{"formula": "H/Ru(0001) (1 ML, fcc hollow)", "case": "Si atom (bonded to H and 2 Cl, and to 3 Ru of the surface) of intact adsorbed SiCl2, coverage = 0.99/nm2", "xc": "RPBE ΔSCF on r2SCAN+rVV10 geometries", "remark": "not checked against measurements; a bond of the surface opens", "core-level Si 2p3/2 binding-energy shift (relative to Si bonded to 2 Cl in gaseous SiCl2, after adding the adsorbate-free surface's work function) [eV]": -3.35}
{"formula": "clean (010)-oriented NiSi surface (Pnma convention, b shorter than a and c)", "case": "Si atom (bonded to 2 F, and to 2 Si of the surface) of intact adsorbed SiF2, coverage = 0.89/nm2", "xc": "PBEsol ΔSCF on r2SCAN+rVV10 geometries", "remark": "not checked against measurements; the thin slab distorts; the surface is metastable, as it has a lower form; at best metastable, as a reacted form is lower", "core-level Si 2p3/2 binding-energy shift (relative to Si bonded to 2 F in gaseous SiF2, after adding the adsorbate-free surface's work function) [eV]": -4.47}
{"formula": "Si0.5Ge0.5(100) surface with OH bound to the Si atom and H to the Ge atom of each dimer, on alternating sides of the row", "case": "Si atom (in SiH3; bonded to 3 H, and to O of the surface) of reacted Si2H6 (split into SiH3 (on Si) and H4OSi (with OH from the slab, with no bond to the surface)), coverage = 0.82/nm2", "xc": "r2SCAN ΔSCF on r2SCAN+rVV10 geometries", "remark": "not checked against measurements; one random arrangement of the alloy; other products may be lower", "core-level Si 2p3/2 binding-energy shift (relative to Si bonded to 3 H and Si in gaseous Si2H6) [eV]": -0.05, "initial-state part of the Si 2p3/2 shift (relative to Si bonded to 3 H and Si in gaseous Si2H6) [eV]": 0.57, "final-state (screening) part of the Si 2p3/2 shift (relative to Si bonded to 3 H and Si in gaseous Si2H6) [eV]": -0.62}
{"formula": "hydroxylated wurtzite ZnO(0001) with a bridging OH density of 5.6 × 10¹⁴ cm⁻²", "case": "Si atom (bonded to H and 3 Cl, and to O of the surface) of intact adsorbed SiHCl3, coverage = 0.92/nm2", "xc": "HSE06 ΔSCF on r2SCAN+rVV10 geometries", "remark": "not checked against measurements; the slab has an unscreened polarization field; at best metastable, as a reacted form is lower; a bond of the surface opens", "core-level Si 2p3/2 binding-energy shift (relative to Si bonded to H and 3 Cl in gaseous SiHCl3) [eV]": -3.36}
{"formula": "bare TiO2 anatase (101) surface", "case": "Si atom (bonded to H and 3 N) of intact adsorbed SiH(NMe2)3, coverage = 0.86/nm2", "xc": "r2SCAN ΔSCF on r2SCAN+rVV10 geometries", "remark": "not checked against measurements; at best metastable, as a reacted form is lower", "core-level Si 2p3/2 binding-energy shift (relative to Si bonded to H and 3 N in gaseous SiH(NMe2)3) [eV]": 1.08, "initial-state part of the Si 2p3/2 shift (relative to Si bonded to H and 3 N in gaseous SiH(NMe2)3) [eV]": 2.26, "final-state (screening) part of the Si 2p3/2 shift (relative to Si bonded to H and 3 N in gaseous SiH(NMe2)3) [eV]": -1.18}
{"formula": "AlN(10-10) with one NH2 adsorbed at each top-layer Al site and one H at each top-layer N site", "case": "Si atom (bonded to 4 Cl, and to 2 N of the surface) of intact adsorbed SiCl4, coverage = 1.08/nm2", "xc": "PBEsol ΔSCF on r2SCAN+rVV10 geometries", "remark": "not checked against measurements", "core-level Si 2p3/2 binding-energy shift (relative to Si bonded to 4 Cl in gaseous SiCl4) [eV]": -3.51}
{"formula": "bare monoclinic ZrO2(-111)", "case": "Si atom (bonded to H and 3 N, and to O of the surface) of intact adsorbed SiH(NMe2)3, coverage 0.75 per nm²", "xc": "PBEsol ΔSCF on r2SCAN+rVV10 geometries", "remark": "not checked against measurements", "core-level Si 2p3/2 binding-energy shift (relative to Si bonded to H and 3 N in gaseous SiH(NMe2)3) [eV]": -0.25}
{"formula": "pristine TiN (100) facet", "case": "Si atom (in CH3Cl2Si; bonded to C and 2 Cl, and to Ti of the surface) of reacted SiMeCl3 (split into CH3Cl2Si (on Ti) and Cl (on Ti)), coverage = 0.86/nm2", "xc": "r2SCAN ΔSCF on r2SCAN+rVV10 geometries", "remark": "not checked against measurements; other products may be lower", "core-level Si 2p3/2 binding-energy shift (relative to Si bonded to C and 3 Cl in gaseous SiMeCl3, after adding the adsorbate-free surface's work function) [eV]": -5.23, "initial-state part of the Si 2p3/2 shift (relative to Si bonded to C and 3 Cl in gaseous SiMeCl3, after adding the adsorbate-free surface's work function) [eV]": -2.72, "final-state (screening) part of the Si 2p3/2 shift (relative to Si bonded to C and 3 Cl in gaseous SiMeCl3, after adding the adsorbate-free surface's work function) [eV]": -2.51}
{"formula": "HfO2(001) (monoclinic, fluorinated, bridging F: 7.6 nm⁻²)", "case": "Si atom (in F3Si; bonded to 3 F, and to O of the surface) of reacted SiF4 (split into F3Si (on Hf and O) and F (on Hf)), coverage = 0.95/nm2", "xc": "HSE06 ΔSCF on r2SCAN+rVV10 geometries", "remark": "not checked against measurements; one of several forms of this termination; the surface is metastable, as it has a lower form; other products may be lower", "core-level Si 2p3/2 binding-energy shift (relative to Si bonded to 4 F in gaseous SiF4) [eV]": -1.52}
{"formula": "Pt(111) (clean surface)", "case": "Si atom (in SiH; bonded to H, and to 3 Pt of the surface; one of 2 alike) of reacted Si2H6 (split into 2 × SiH (on Pt) and 4 × H (on Pt)), coverage = 0.94/nm2", "xc": "r2SCAN ΔSCF on r2SCAN+rVV10 geometries", "remark": "not checked against measurements; other products may be lower", "core-level Si 2p3/2 binding-energy shift (relative to Si bonded to 3 H and Si in gaseous Si2H6, after adding the adsorbate-free surface's work function) [eV]": -1.11, "initial-state part of the Si 2p3/2 shift (relative to Si bonded to 3 H and Si in gaseous Si2H6, after adding the adsorbate-free surface's work function) [eV]": 2.28, "final-state (screening) part of the Si 2p3/2 shift (relative to Si bonded to 3 H and Si in gaseous Si2H6, after adding the adsorbate-free surface's work function) [eV]": -3.39}
{"formula": "OH-terminated amorphous Ta2O5 (4.7 OH nm⁻²)", "case": "Si atom (in C5H16NSi, which has no bond to the surface; bonded to 3 C and N) of reacted SiMe3(NMe2) (turned into C5H16NSi (with H from the slab, with no bond to the surface)), coverage = 0.79/nm2", "xc": "PBEsol ΔSCF on r2SCAN+rVV10 geometries", "remark": "not checked against measurements; one small patch, and a learned potential made the glass; the surface is metastable, as it has a lower form; other products may be lower", "core-level Si 2p3/2 binding-energy shift (relative to Si bonded to N and 3 C in gaseous SiMe3(NMe2)) [eV]": 0.55}
{"formula": "W(110) (clean surface)", "case": "Si atom (bonded to 4 O, and to W of the surface) of intact adsorbed Si(OEt)4, coverage = 0.88/nm2", "xc": "PBEsol ΔSCF on r2SCAN+rVV10 geometries", "remark": "not checked against measurements; partly dissociated, with a bond stretched by over 18%; at best metastable, as a reacted form is lower", "core-level Si 2p3/2 binding-energy shift (relative to Si bonded to 4 O in gaseous Si(OEt)4, after adding the adsorbate-free surface's work function) [eV]": -0.85}
{"formula": "0.25 ML O(fcc)/Ir(111)-(2×2)", "case": "Si atom (bonded to 2 C and 2 Cl) of intact adsorbed SiMe2Cl2, coverage = 0.98/nm2", "xc": "RPBE ΔSCF on r2SCAN+rVV10 geometries", "remark": "not checked against measurements; at best metastable, as a reacted form is lower", "core-level Si 2p3/2 binding-energy shift (relative to Si bonded to 2 C and 2 Cl in gaseous SiMe2Cl2, after adding the adsorbate-free surface's work function) [eV]": -0.80}
{"formula": "bare (0001)-oriented β-Si3N4 surface", "case": "Si atom (in SiH3; bonded to 3 H, and to N of the surface) of reacted Si2H6 (split into SiH2 (on N and Si), H (on Si) and SiH3 (on N and Si)), coverage = 0.67/nm2", "xc": "PBEsol ΔSCF on r2SCAN+rVV10 geometries", "remark": "not checked against measurements; the surface is metastable, as it has a lower form; other products may be lower", "core-level Si 2p3/2 binding-energy shift (relative to Si bonded to 3 H and Si in gaseous Si2H6) [eV]": 0.66}
{"formula": "α-cristobalite SiO2(101) surface with 4.9 single silanol groups per nm²", "case": "Si atom (in C3H9O4Si; bonded to H and 2 O, and to O of the surface) of the adsorbed product of the step O-SiHMe(OEt)* + O3 → O-SiH(OEt)(OOOMe)* (earlier: SiHMe(OEt)2 binds at O-H and loses OEt as EtOH), coverage = 0.61/nm2", "xc": "PBEsol ΔSCF on r2SCAN+rVV10 geometries", "remark": "not checked against measurements; the product may have lower forms", "core-level Si 2p3/2 binding-energy shift (relative to Si bonded to H, 2 O and C in gaseous SiHMe(OEt)2) [eV]": 0.95}
{"formula": "hydroxyl-covered β-Ga2O3(010) slab with 5.8 terminal and 5.8 bridging OH per nm² of surface", "case": "Si atom (in C3H9Si; bonded to 3 C, and to O of the surface) of reacted SiMe3Cl (split into C3H9Si (on O) and Cl (on Ga)), coverage = 0.73/nm2", "xc": "PBEsol ΔSCF on r2SCAN+rVV10 geometries", "remark": "not checked against measurements; other products may be lower", "core-level Si 2p3/2 binding-energy shift (relative to Si bonded to 3 C and Cl in gaseous SiMe3Cl) [eV]": -0.63}